Calculated properties

BEEF-vdW on rescaled rev-vdW-DF2 geometries predicts that atomic H on the Si-terminated C49-TiSi2(021) surface (axes a < c < b, 1.2 H atoms/nm², most stable site) (remark: the same calculation in rev-vdW-DF2 missed its lab check on pure metals; the real surface would probably be partly covered by its own adatoms) has an adsorption energy (H taken from gaseous ½ H2, negative if exothermic) of -0.26 eV.